Calculated properties

formula	space group	functional	remark	result
V4W4Cr	I4/mmm	r²SCAN	-	DOS at E<sub>F</sub> 0.79 per eV per atom
CrRu<sub>3</sub>Al<sub>2</sub>	Cmmm, orthorhombic	r²SCAN	-	modulus of elasticity in shear 128 GPa; elastic modulus (E) 323 GPa; Poisson's coefficient ν 0.26; density 8.64 g/cm^3; bulk modulus of elasticity 229 GPa; elastic anisotropy index Aᵁ 0.05
monoclinic Li2Pb2US6	C2/m	r2SCAN+rVV10	-	minimum U–S interatomic distance 2.52 Å; minimum Li–S interatomic distance 2.53 Å; minimum Pb–S interatomic distance 2.83 Å
Zr5Fe	C2/m	r²SCAN	-	modulus of elasticity in shear 39.4 GPa; elastic modulus (E) 104 GPa; Poisson's coefficient ν 0.32; density 6.72 g/cm^3; bulk modulus of elasticity 96.2 GPa; elastic anisotropy index Aᵁ 0.69
Y<sub>4</sub>ZrRh<sub>3</sub>	I4/mcm, tetragonal	r²SCAN	-	enthalpy of formation -0.68 eV atom⁻¹
ScAu<sub>5</sub>	C2/m, monoclinic	r²SCAN	-	EFG tensor eigenvalue V<sub>zz</sub> for Sc -1.20 ×10²¹ V/m²; η of the EFG at Sc 0.95; absolute value of the nuclear quadrupole coupling constant of scandium 6.41 MHz; highest zero-field quadrupole resonance frequency of the Sc nuclei 1.24 MHz
K<sub>2</sub>Zr<sub>2</sub>O<sub>5</sub>	Pnna, orthorhombic	r²SCAN	-	second-order elastic constant C<sub>11</sub> 181 GPa; second-order elastic constant C<sub>12</sub> 83.6 GPa; second-order elastic constant C<sub>13</sub> 42.8 GPa; second-order elastic constant C<sub>22</sub> 173 GPa; second-order elastic constant C<sub>23</sub> 64.1 GPa; second-order elastic constant C<sub>33</sub> 108 GPa
La<sub>2</sub>Rh<sub>3</sub>PtGe<sub>4</sub>	P-4m2, tetragonal	r²SCAN	-	DOS at E<sub>F</sub> 0.54 per eV per atom
TaV<sub>2</sub>Ga	P4/mmm, tetragonal	r2SCAN + spin-orbit coupling	-	m<sub>orb</sub>(V) for M ∥ c -0.054 μB; orbital moment of V for a-axis magnetisation -0.062 μB
ZnScVO<sub>4</sub>	C2/m, monoclinic	r2SCAN+U	-	mean combined spin moment of each V atom and the polarization it induces 2 μB
TaNbPd<sub>2</sub>B<sub>2</sub>	Amm2, orthorhombic	r²SCAN	-	atomic volume 12.4 A^3/atom
BaMg<sub>4</sub>Al	Pmma, orthorhombic	r²SCAN	-	mean Bader effective charge Q<sub>B</sub> of Ba 1.04 e; mean Bader effective charge Q<sub>B</sub> of Mg 0.65 e; mean Bader effective charge Q<sub>B</sub> of Al -3.64 e
ReRh<sub>2</sub>Pt<sub>2</sub>	I4/mmm, tetragonal	r²SCAN	-	average volume of rhenium atoms by Bader partitioning 13.7 Å^3; average volume of rhodium atoms by Bader partitioning 13.7 Å^3; average volume of platinum atoms by Bader partitioning 15.7 Å^3
AgCd<sub>2</sub>(PO<sub>4</sub>)<sub>2</sub>	P-1, triclinic	HSE	-	maximum absolute local magnetic moment on Ag (atomic-sphere integration) 0.54 μB
MgMnCl<sub>6</sub>	C2, monoclinic	r2SCAN+U+rVV10	-	3d orbital population per Mn atom (occupied states) 5.0; occupied Mn 3d band centre relative to the VBM -3.88 eV; 3p orbital population per Cl atom (occupied states) 5.5; occupied Cl 3p band centre relative to the VBM -1.74 eV
lithiophilite (LMP)	-	r2SCAN+U	-	incompressibility 92 GPa
ScHfAl2	Cmmm	r²SCAN	metallic, and in good metals electrons carry most of the heat	Pugh's ductility index (B/G) 1.56; P-wave velocity V<sub>P</sub> 5.47 km/s; shear-wave speed c<sub>s</sub> 3.22 km/s; Debye sound velocity v<sub>D</sub> 3.57 km/s; Θ<sub>D</sub> 399 K; κ<sub>L</sub>,min 0.93 W m⁻¹ K⁻¹
C<sub>10</sub>H<sub>18</sub>N<sub>2</sub>O<sub>2</sub>	P-1, triclinic	r2SCAN+rVV10	-	m* of holes at 19° from the c-axis 7.6 m_0
RbTlMnSe<sub>2</sub>	C2/m, monoclinic	HSE	-	calculated electronic band gap 2.22 eV
LaYGa2O6	Pmc21	r²SCAN	-	average volume of lanthanum atoms by Bader partitioning 17.0 Å^3; average volume of yttrium atoms by Bader partitioning 12.2 Å^3; average volume of gallium atoms by Bader partitioning 6.8 Å^3; average volume of oxygen atoms by Bader partitioning 12.0 Å^3
NiCo<sub>3</sub>F<sub>8</sub>	P1, triclinic	r2SCAN+U	-	second-order elastic constant C<sub>11</sub> 144 GPa; second-order elastic constant C<sub>12</sub> 61.0 GPa; second-order elastic constant C<sub>13</sub> 55.5 GPa; second-order elastic constant C<sub>22</sub> 116 GPa; second-order elastic constant C<sub>23</sub> 53.7 GPa; second-order elastic constant C<sub>33</sub> 170 GPa
La6BiAs2P3	C2/m	r2SCAN+rVV10	metallic, and in good metals electrons carry most of the heat	Pugh's ductility index (B/G) 1.65; P-wave velocity V<sub>P</sub> 4.61 km/s; shear-wave speed c<sub>s</sub> 2.67 km/s; Debye sound velocity v<sub>D</sub> 2.96 km/s; Θ<sub>D</sub> 285 K; κ<sub>L</sub>,min 0.58 W m⁻¹ K⁻¹
SrMg<sub>2</sub>Ag<sub>9</sub>	R-3m, rhombohedral	r²SCAN	-	EFG tensor eigenvalue V<sub>zz</sub> for Sr 2.96 ×10²¹ V/m²; η of the EFG at Sr 0.00; absolute value of the nuclear quadrupole coupling constant of strontium 21.8 MHz; highest zero-field quadrupole resonance frequency of the Sr nuclei 3.63 MHz; EFG tensor eigenvalue V<sub>zz</sub> for Mg -0.07 ×10²¹ V/m²; η of the EFG at Mg 0.00
FeNi<sub>2</sub>InN	P4/mmm, tetragonal	r²SCAN	metallic, and in good metals electrons carry most of the heat	Pugh's ductility index (B/G) 2.29; P-wave velocity V<sub>P</sub> 5.81 km/s; shear-wave speed c<sub>s</sub> 3.05 km/s; Debye sound velocity v<sub>D</sub> 3.42 km/s; Θ<sub>D</sub> 450 K; κ<sub>L</sub>,min 1.3 W m⁻¹ K⁻¹